Simulation summary

cubic IrAl [Pm-3m], Si diffusion via vacancies, on Al's site, paired with a vacancy of Al by RPBE on r²SCAN geometries (remark: not checked against measurements) → solute-vacancy binding energy (positive if they attract) 0.28 eV
cubic RhAl [Pm-3m], Ni diffusion via vacancies, on Al's site, paired with a vacancy of Al by r2SCAN (remark: not checked against measurements) → solute-vacancy binding energy (positive if they attract) -0.15 eV
ZrB2 [P6/mmm], Sn migration by the vacancy mechanism, on Zr's site, paired with a vacancy of Zr by RPBE on r²SCAN geometries (remark: not checked against measurements; may not be converged with the cell's size) → solute-vacancy binding energy (positive if they attract) 0.50 eV
hexagonal TaN [P-62m], La diffusion via vacancies, on Ta's site, paired with a vacancy of Ta by r2SCAN (remark: not checked against measurements; may not be converged with the cell's size; a structure wasn't relaxed in its final electronic state) → solute-vacancy binding energy (positive if they attract) 0.56 eV
orthorhombic Mo2C [Pbcn], Si diffusion via vacancies, on Mo's site, paired with a vacancy of Mo, axes a < c < b by RPBE on r²SCAN geometries (remark: not checked against measurements) → solute-vacancy binding energy (positive if they attract) 0.71 eV
hexagonal MoP [P-6m2], Cd diffusion via vacancies, on P's site, paired with a vacancy of P by PBEsol on r²SCAN geometries (remark: not checked against measurements) → solute-vacancy binding energy (positive if they attract) 0.05 eV
trigonal W2C [P-31m], Hf diffusion via vacancies, on W's site, paired with a vacancy of W by PBEsol on r²SCAN geometries (remark: not checked against measurements) → solute-vacancy binding energy (positive if they attract) 0.08 eV
cubic NbC [Fm-3m], Mg diffusion via vacancies, on Nb's site, paired with a vacancy of Nb by optB86b-vdW on r²SCAN geometries (remark: not checked against measurements) → solute-vacancy binding energy (positive if they attract) -0.09 eV
cubic CoSi2 [Fm-3m], Sb diffusion via vacancies, on Si's site, paired with a vacancy of Si by r2SCAN (remark: not checked against measurements) → solute-vacancy binding energy (positive if they attract) 0.36 eV
OsAl [Pm-3m], Sc migration by the vacancy mechanism, starting from Sc on Os's site and a vacancy of Os, whose lowest pair has Sc moved to Al's site by r2SCAN (remark: not checked against measurements; the host rearranges differently round the pair and the lone vacancy) → solute-vacancy binding energy (positive if they attract) 0.22 eV
trigonal Nb2N [P-31m], Na diffusion via vacancies, on Nb's site, paired with a vacancy of Nb by optB86b-vdW on r²SCAN geometries (remark: not checked against measurements) → solute-vacancy binding energy (positive if they attract) 0.39 eV
RuSi [Pm-3m], Mn migration by the vacancy mechanism, on Ru's site, paired with a vacancy of Ru by optB86b-vdW on r²SCAN geometries (remark: not checked against measurements) → solute-vacancy binding energy (positive if they attract) -0.04 eV
NbB2 [P6/mmm], Ti migration by the vacancy mechanism, on Nb's site, paired with a vacancy of Nb by r2SCAN (remark: not checked against measurements; the ideal crystal is unstable in this method) → solute-vacancy binding energy (positive if they attract) 0.00 eV
trigonal Ta2C [P-3m1], Y diffusion via vacancies, on Ta's site, paired with a vacancy of Ta by optB86b-vdW on r²SCAN geometries (remark: not checked against measurements) → solute-vacancy binding energy (positive if they attract) 1.15 eV
hexagonal Ti2AlN [P6_3/mmc], Sb diffusion via vacancies, on Al's site, paired with a vacancy of Al by r2SCAN (remark: not checked against measurements) → solute-vacancy binding energy (positive if they attract) 0.43 eV
hexagonal VN [P-6m2], Bi diffusion via vacancies, on V's site, paired with a vacancy of V by optB86b-vdW on r²SCAN geometries (remark: not checked against measurements; a structure wasn't relaxed in its final electronic state) → solute-vacancy binding energy (positive if they attract) 1.12 eV
hexagonal V2AlC [P6_3/mmc], Ga diffusion via vacancies, on Al's site, paired with a vacancy of Al by RPBE on r²SCAN geometries (remark: not checked against measurements) → solute-vacancy binding energy (positive if they attract) 0.07 eV
V2N [P-31m], Ti migration by the vacancy mechanism, on V's site, paired with a vacancy of V by PBEsol on r²SCAN geometries (remark: not checked against measurements) → solute-vacancy binding energy (positive if they attract) 0.01 eV
cubic NiAl [Pm-3m], Nb diffusion via vacancies, on Ni's site, paired with a vacancy of Ni by PBEsol on r²SCAN geometries (remark: not checked against measurements) → solute-vacancy binding energy (positive if they attract) 0.16 eV
cubic Mo3Si [Pm-3n], Au diffusion via vacancies, on Mo's site, paired with a vacancy of Mo by r2SCAN (remark: not checked against measurements) → solute-vacancy binding energy (positive if they attract) 1.73 eV
ScAl [Pm-3m], Ru migration by the vacancy mechanism, starting from Ru on Sc's site and a vacancy of Sc, whose lowest pair has Ru moved to Al's site by optB86b-vdW on r²SCAN geometries (remark: not checked against measurements; may not be converged with the cell's size; the host rearranges differently round the pair and the lone vacancy) → solute-vacancy binding energy (positive if they attract) 0.26 eV
hexagonal Pd2Si [P-62m], La diffusion via vacancies, on Pd's site, paired with a vacancy of Pd by optB86b-vdW on r²SCAN geometries (remark: not checked against measurements; the host rearranges differently round the pair and the lone vacancy) → solute-vacancy binding energy (positive if they attract) 0.65 eV
MoC [P-6m2], Ti migration by the vacancy mechanism, on Mo's site, paired with a vacancy of Mo by optB86b-vdW on r²SCAN geometries (remark: not checked against measurements) → solute-vacancy binding energy (positive if they attract) 0.27 eV
hexagonal HfB2 [P6/mmm], Cr diffusion via vacancies, on Hf's site, paired with a vacancy of Hf by RPBE on r²SCAN geometries (remark: not checked against measurements; may not be converged with the cell's size) → solute-vacancy binding energy (positive if they attract) 0.23 eV